Calculated properties

When trigonal Rb₃NiPu₂O₉ (P3̄m1) is calculated with hybrid DFT (HSE06), the computed minimum direct band gap is 0.48 eV.

We ran r2SCAN+rVV10 shifted to the HSE06 gap on CsMg2In2Cl7 (R32) and found that its lowest photon energy with direct absorption coefficient α_dir ≥ 1 μm⁻¹ is 4.33 eV, its computed absorption threshold measured from the band-gap energy is 0.33 eV, its lowest photon energy with direct absorption coefficient α_dir ≥ 10 μm⁻¹ is 4.34 eV, its coefficient of direct absorption for 589 nm light is 0.00 per μm and its η_max of an ideal 0.5 μm thick solar cell (direct transitions only) is 0.0 %.

When tetragonal Mo₂Fe₅AlB₂ (P4/mbm) is calculated with DFT (r2SCAN), the electric field gradient Vzz at Mo is 6.45 ×10²¹ V/m², the EFG asymmetry parameter η at the Mo site is 0.74, the absolute value of eQV_zz/h at the molybdenum nucleus is 3.43 MHz, the highest Mo NQR frequency is 0.947 MHz, the electric field gradient Vzz at Al is 0.10 ×10²¹ V/m² and the EFG asymmetry parameter η at the Al site is 0.00.

We ran r2SCAN+rVV10 on Cs2MnVS4 (Fddd) and found that its ⟨V_Bader⟩(Cs) is 38.1 Å³, its ⟨V_Bader⟩(Mn) is 13.5 Å³, its ⟨V_Bader⟩(V) is 10.0 Å³ and its ⟨V_Bader⟩(S) is 34.8 Å³.